Within DFT (r2SCAN), an O atom (bonded to 2 In and 1 Ga; to 2 In, 1 Ga and 1 Zn without the defect; 2.26 Å from the defect) at an O vacancy holding two H (charge +2; as one H on metal and a hydroxyl; the missing O was bonded to 2 In, 1 Ga and 1 Zn; nearest metals Zn at 1.9 Å, In at 2.2 Å, Ga at 2.4 Å, In at 2.6 Å and Zn at 3.2 Å) in amorphous In-Ga-Zn-O (In:Ga:Zn = 2:1:2) (remark: not checked against measurements; a learned potential made the glass; without the cell's charged background, about 0.2 eV higher per unit of positive charge; with the core hole its sign may differ) is found to have an initial-state O 1s core-level binding energy shift relative to the O average in the defect-free film of 0.11 eV and an initial-state O 1s core-level binding energy shift relative to the same atom in the defect-free structure of 0.43 eV.
Within r2SCAN+rVV10, the reaction O-H* + GaMe3 → O-GaMe2* + CH4 (first ligand exchange) on 2×1-reconstructed Si(100) with OH and H sharing each dimer and no alternation of the OH side along the row (slab model with a 1.18 nm² lateral cell) (remark: not checked against measurements; includes a rearrangement after desorption) is found to have a desorption energy of the gaseous product of -0.12 eV.
Within r2SCAN+rVV10, a 3-atom Ag cluster on bare monoclinic HfO2(-111) (lowest form found, unreacted with the surface) (remark: this method missed its lab check) is found to have a per-atom dissociation energy of the supported cluster into isolated adatoms of 0.82 eV, an E_(N−1) + E_1 − E_N (adsorbed clusters and isolated adatom) of 0.76 eV, an energy per metal atom referenced to the bulk phase of the metal of 1.37 eV and a cohesive energy per atom of the adsorbed cluster, including its bonding to the surface, vs. free atoms (positive = bound) of 1.80 eV.
the reaction 1/2 Rh(s) + H2O2(g) → 1/2 RhO2(s) + H2O(g) was studied in optB88-vdW//rev-vdW-DF2 (remark: not checked against measurements), where its electronic energy change of the reaction, ΔE equals -2.54 eV, its free energy of reaction, ΔG_r, at 200 °C and a partial pressure of 1 bar for each gas equals -2.41 eV, its free energy of reaction, ΔG_r, at 300 °C and a partial pressure of 1 bar for each gas equals -2.38 eV and its free energy of reaction, ΔG_r, at 400 °C and a partial pressure of 1 bar for each gas equals -2.35 eV.
gaseous BMe2Et (name: ethyldimethylborane) was studied in ωB97X-D3(BJ), where its Hirshfeld atomic charge of B equals 0.20 e, its Hirshfeld partial charge on each Me ligand equals -0.07 e and its ethyl ligand charge (Hirshfeld) equals -0.06 e.
The etch step CH3Cl(g) → CH3 (on 1 N) + Cl (on 1 Ga) (CH3Cl breaking its C-Cl bond) on clean (10-10) facet of GaN (simulation box with 0.99 nm² in-plane area) was studied in rev-vdW-DF2//r2SCAN+rVV10 (remark: not checked against measurements), where its adsorption energy E_ads before reaction (negative = exothermic) equals -0.74 eV and its product energy relative to the separated reactants equals -2.30 eV.
Within binary-encounter-Bethe (BEB) theory on Hartree-Fock orbitals with an ωB97M-V threshold, gaseous SnF2Cl2 (name: dichlorodifluorotin) is found to have a maximum total EI cross section of 9.98 Å².
a superlattice of alternating (100) layers of anatase TiO2 and ZrO2 (1 and 1 cation planes in turn, stress-free, space group P21/m, the ideal anatase cell's axes) was studied in DFT (LDA) (remark: the same calculation in PBEsol on the r2SCAN+rVV10 structure missed its lab check), where its aa component of the electronic dielectric tensor equals 5.39, its clamped-ion permittivity along the b axis equals 5.52 and its c-axis electronic dielectric constant equals 5.11.
Sn(Si) in Si2N2O (disilicon dinitride oxide) [Cmc21] (charge -1, spin 1/2, about C1 symmetry, nucleus: N with 2 Si at 1.68 to 1.69 Å and 1 Sn at 2.11 Å, 2.11 Å from the atom with the most spin) was studied in r2SCAN on HSE06 geometries (remark: this charge is never the stable one; in a test radical the isotropic part was over 25% off the all-electron value), where its a_iso(¹⁴N) equals 6.82 MHz and its nitrogen-14 anisotropic hyperfine parameter (A∥ − a)/2 equals 0.66 MHz.
the reaction Si3H8* → SiH3SiH2SiH2* + H* on Si-terminated tetragonal MoSi2(112) precovered with 12.1 O per nm² (1.24 nm² cell) was studied in RPBE//rev-vdW-DF2 (remark: the layer has a lower arrangement that the search missed; the surface itself rearranges; may include a further rebuilding of the surface; any barrier to entering the layer is left out; the saddle is mainly another motion than the bond's breaking), where its E_a,app (from the gas-phase reactant) equals 1.17 eV.
Within DFT (LDA), polar Pca2₁ Hf0.5Zr0.5O2 containing Cd on 3.12% of cation sites together with compensating O-site vacancies on 1.56% of O sites (zero stress, one Zr16Hf15CdO63 special quasirandom structure (SQS)) (remark: not checked against measurements) is found to have a cell length a of 5.197 angstrom, a unit-cell parameter b of 4.998 angstrom and a c-axis lattice parameter of 5.034 angstrom.
Within RPBE//r2SCAN+rVV10, the reaction B2H6(g) → BH3* + BH3(g) (dissociative adsorption; one BH3 stays on the Ga atom) at the two atoms of one dimer (bare Si and bare Ga) on 2×1-reconstructed Si(001), otherwise H-terminated (slab model with a 2.36 nm² lateral cell) (remark: not checked against measurements) is found to have an E_ads before reaction (negative = bound) of 0.12 eV and a ΔE_rxn from the separated reactants to the separated products of 0.62 eV.
cleavage of the W(CO)(NO)–CO bond in gas-phase W(CO)2(NO) was studied in ωB97M-V//ωB97X-D3(BJ) (remark: not checked against measurements), where its bond strength (BDE, 0 K) equals 1.84 eV.
Within B2GP-PLYP-D3(BJ)//ωB97X-D3(BJ), gaseous CHF=CF (name: 1,2-difluorovinyl radical) (remark: a ground state's spin is unsure) is found to have an adiabatic ionization potential of 9.78 eV.
A C atom (in C9H17N2Zr; bonded to H, 2 C and Zr; one of 5 alike) of the adsorbed product of the step O-H* + ZrCp(NMe2)3 → O-Zr(C5H5)(NMe2)2* + HNMe2 on hydroxylated monoclinic ZrO2(-111), with 4.5 bridging OH per nm² (coverage 0.75 per nm²) was studied in PBEsol ΔSCF on r2SCAN+rVV10 geometries (remark: its lab check passed, but had no case like this; the product may have lower forms), where its C 1s XPS binding energy referred to the vacuum level of the surface before adsorption and calibrated to a single measured peak equals 289.28 eV.
BaTiO3 perovskite with 2 Y on Ti sites and 1 oxygen vacancy per 8 f.u. (lowest-energy config. found, stress σ = 0, s.g. P1) was studied in r2SCAN+rVV10 (remark: not checked against measurements), where its O character of the VBM equals 0.99, its Ti contribution to the conduction band minimum equals 0.74 and its O contribution to the conduction band minimum equals 0.19.
One N2 molecule in FSG dielectric (SiOF) with [F] = 7 at.% (Si36F8O68) (lowest-energy site in one cell, centered 3.18 Å from the nearest atom of the pristine glass, shortest contact N–O 3.00 Å) was studied in r2SCAN+rVV10 (remark: not checked against measurements; the glass is a bond-switching model), where its binding energy of the dissolved species in the host (free gas as zero, negative if bound) equals -0.29 eV and its ZPE correction to the solution energy equals 0.03 eV.
Within rev-vdW-DF2, the reaction SiCl3CH2CHCH2* → SiCl2CH2CHCH2* + Cl* on Co/Si-terminated CoSi(100) (remark: this method missed its lab check; an adsorbed state has a lower form, perhaps behind a barrier; DFT didn't follow the whole path) is found to have a transition-state energy relative to the adsorbed reactant of 0.24 eV.
the gas-phase electron-impact dissociative ionization e + AsOI2 → AsI2⁺ + O + 2e was studied in CCSD(T)//ωB97X-D3(BJ) (remark: not checked against measurements), where its thermochemical reaction threshold ΔE(0 K) equals 11.47 eV.
The reaction O-H* + MoO2Cl2 → O-MoO2Cl* + HCl at a full inhibitor layer of phenol (bound by phenol + OH* → C6H5O* + H2O; 3.6 per nm²) on non-crystalline Al2O3 with 7.2 surface OH groups per square nanometer (surface cell area 1.11 nm², p = 10 Pa) was studied in transition-state theory on rev-vdW-DF2//r2SCAN+rVV10 (remark: not checked against measurements; an unconfirmed saddle; one patch of a glass that a learned potential made; the separated products may be too high; the slab has a lower form; with estimated vibrations), where its common logarithm of the net per-site reaction rate in s⁻¹ at 250 °C, competition from other reactions ignored equals -5.7, its common logarithm of the net per-site reaction rate in s⁻¹ at 400 °C, competition from other reactions ignored equals -4.7 and its common logarithm of the net per-site reaction rate in s⁻¹ at 550 °C, competition from other reactions ignored equals -4.0.
P(i) in cubic perovskite strontium titanium trioxide was studied in hybrid DFT (HSE06) (remark: this charge state isn't settled), where its closest phosphorus–oxygen distance, charge state +5 equals 1.52 angstrom, its closest phosphorus–oxygen distance, charge state +3 equals 1.61 angstrom and its closest phosphorus–oxygen distance, charge state -1 equals 1.68 angstrom.
Within transition-state theory with Eckart tunneling on PW6B95-D3(BJ)//ωB97X-D3(BJ), the gas-phase oxidative addition RhCl(CO)2 + CH3CH2I → Rh(C2H5)ClI(CO)2 (remark: the same calculation in ωB97M-V missed its lab check on rates; may be far slower at low pressure; backside and radical paths weren't searched) is found to have a decadic logarithm of the reaction rate constant in cm³ per molecule per second at 100 °C in the high-pressure limit of -16.2, a decadic logarithm of the reaction rate constant in cm³ per molecule per second at 200 °C in the high-pressure limit of -16.1, a decadic logarithm of the reaction rate constant in cm³ per molecule per second at 300 °C in the high-pressure limit of -15.9 and a decadic logarithm of the reaction rate constant in cm³ per molecule per second at 400 °C in the high-pressure limit of -15.8.
Within DFT (r2SCAN), a free-standing (110) slab, 0.57 nm thick, of CuAl2 (copper dialuminide) [I4/mcm] (5 atomic planes, both surfaces truncated at the Al plane 1.35 Å above the next Al plane, ordered array of 4.9 N adatoms per nm² on the upper surface) is found to have a N height above the topmost atom of the film of 0.050 angstrom and a minimum distance between adsorbed N and its nearest Al neighbor of 1.81 angstrom.
Within ωB97M-V//PBE0-D3(BJ), the gas-phase reaction MgCl(NMe2) → MgCl + NMe2 (remark: not checked against measurements) is found to have a BDE at 298 K of 281.0 kJ/mol, a ΔG (298 K, 1 bar) of 233 kJ/mol, a ΔG (500 K, 1 bar) of 200 kJ/mol and a ΔG (700 K, 1 bar) of 167 kJ/mol.